First-principles data

PBEsol predicts that diffusion of the pair of substitutional S and a vacancy on Si sites along the Σ3 (111)[1-10] symmetric tilt grain boundary in fluorite NiSi2 (remark: not checked against measurements) has a ΔE_seg (reference: same defect in bulk NiSi2, negative = segregation favored) of -0.12 eV.
RPBE predicts that diffusion of the interstitial C along the coincidence interface of Si-terminated NiSi2(111) with Ti-terminated TiN(111) (7:12 coincidence cell, rotation angle 10.9°, TiN strained by -2.8% and -2.8%) (remark: the same calculation in r2SCAN missed its lab check; an idealized interface) has a ΔE_seg (reference: same defect in bulk NiSi2, negative = segregation favored) of -2.16 eV.
RPBE predicts that diffusion of the interstitial N along the coincidence interface of Si-terminated NiSi2(111) with Si-terminated 3C-SiC(111) (9:13 coincidence cell, rotation angle 13.9°, SiC strained by 2.9% and 2.9%) (remark: the same calculation in r2SCAN missed its lab check; an idealized interface) has a ΔE_seg (reference: same defect in bulk NiSi2, negative = segregation favored) of -1.83 eV.